Simulation summary

[CCSD(T)//ωB97X-D3(BJ)] the gas-phase dissociative electron attachment e⁻ + Sn(O)Me → SnMe⁻ + O (remark: not checked against measurements): 0 K thermochemical threshold energy = 2.73 eV
[r2SCAN-D4//ωB97X-D3(BJ)] gas-phase dissociative electron attachment e⁻ + BF3(NHMe2) → BF3⁻ + HNMe2 (remark: not checked against measurements): 0 K thermochemical threshold energy = 1.60 eV
[r2SCAN-D4//ωB97X-D3(BJ)] gas-phase dissociative ionization e⁻ + SiH3CH2SiH2Me → SiH3CH2SiHCH3 + H⁺ + 2 e⁻, parent molecule: 1,3-disilabutane (remark: not checked against measurements): 0 K thermochemical threshold energy = 17.34 eV
[r2SCAN-D4//ωB97X-D3(BJ)] gas-phase reaction e + CrO2F → CrO2 + F⁺ + 2e (remark: not checked against measurements; the double hybrid and the other functionals disagree): 0 K thermochemical threshold energy = 22.90 eV
[B2GP-PLYP-D3(BJ)//ωB97X-D3(BJ)] gas-phase dissociative ionization e⁻ + Te(OMe) → Te + OCH3⁺ (rearranged) + 2 e⁻ (remark: not checked against measurements): 0 K thermochemical threshold energy = 9.30 eV
[CCSD(T)//ωB97X-D3(BJ)] the gas-phase dissociative ionization e⁻ + WO(NH2)2 → W(NH2)2 + O⁺ + 2 e⁻ (remark: not checked against measurements; a large triples correction; a ground state's spin is unsure): 0 K thermochemical threshold energy = 21.60 eV
[r2SCAN-D4//ωB97X-D3(BJ)] gas-phase ion-pair formation e⁻ + TeH(vinyl) → Te(vinyl)⁺ + H⁻ + e⁻ (remark: not checked against measurements): 0 K thermochemical threshold energy = 10.09 eV
[r2SCAN-D4//ωB97X-D3(BJ)] e + MoHCl3 → Cl + MoHCl2+ + 2e (dissociative ionization, gas phase) (remark: not checked against measurements): 0 K thermochemical threshold energy = 12.71 eV
[r2SCAN-D4//ωB97X-D3(BJ)] e + CCl2BrI → Cl + CClBrI+ + 2e (dissociative ionization, gas phase): 0 K thermochemical threshold energy = 10.40 eV
[r2SCAN-D4//ωB97X-D3(BJ)] the gas-phase ion-pair formation e⁻ + TiOI2 → TiOI⁺ + I⁻ + e⁻ (remark: not checked against measurements): 0 K thermochemical threshold energy = 7.92 eV
[PBE0-D3(BJ)//ωB97X-D3(BJ)] electron-attachment-induced cleavage of vapor-phase PbOF2 into neutral PbOF and the atomic fluorine anion (remark: not checked against measurements): 0 K thermochemical threshold energy = -1.13 eV
[ωB97M-V//ωB97X-D3(BJ)] gas-phase dissociative ionization e⁻ + InMe2(OiPr) → InMe2 + OiPr⁺ (rearranged) + 2 e⁻ (remark: not checked against measurements): 0 K thermochemical threshold energy = 9.02 eV
[ωB97M-V//ωB97X-D3(BJ)] the gas-phase dissociative ionization e⁻ + PbO → Pb⁺ + O + 2 e⁻ (remark: not checked against measurements; unsure, as CCSD(T) disagrees): 0 K thermochemical threshold energy = 10.79 eV
[ωB97M-V//ωB97X-D3(BJ)] gas-phase dissociative electron attachment e⁻ + SiCl3(dmp) → SiCl3⁻ + dmp, dmp: 3-dimethylaminopropyl (remark: not checked against measurements): 0 K thermochemical threshold energy = 1.01 eV
[ωB97M-V//ωB97X-D3(BJ)] gas-phase dissociative ionization e⁻ + Si(OH)(OtBu)3 → Si(OH)(OtBu)2 + OtBu⁺ (rearranged) + 2 e⁻ (remark: not checked against measurements): 0 K thermochemical threshold energy = 11.36 eV
[ωB97M-V//ωB97X-D3(BJ)] gas-phase reaction e + RuO2Cl2 → RuO2Cl + Cl⁺ + 2e (remark: not checked against measurements): 0 K thermochemical threshold energy = 15.24 eV